Within DFT-HSE06, ordered Rb0.5K0.5AuI2 (I222) is found to have a computed least direct gap of 3.55 eV and a computed band gap with spin-orbit coupling of 3.02 eV. RbClF (I4/mmm) was studied in DFT-HSE06, where its computed least direct gap equals 4.64 eV. Ruddlesden-Popper Ba2PbO4 was studied in r2SCAN+rVV10, where its computed least direct gap equals 2.28 eV. Within DFT-HSE06, CuHgSBr (Pmc2_1) is found to have a computed least direct gap of 1.88 eV. ThNBr (P4/nmm) was studied in DFT-HSE06, where its computed least direct gap equals 3.86 eV. Within DFT-HSE06, RbGeH3 (R3m) is found to have a computed least direct gap of 2.79 eV. Within DFT-HSE06, Cs2TiWN4 (I-4) is found to have a computed least direct gap of 2.51 eV and a computed band gap with spin-orbit coupling of 2.46 eV. Within DFT-r2SCAN, MgWO4 (C2/m) is found to have a computed least direct gap of 3.60 eV. Experiment gives MgWO4 (wolframite, P2/c) a band gap of 4.06 eV (direct, optical absorption).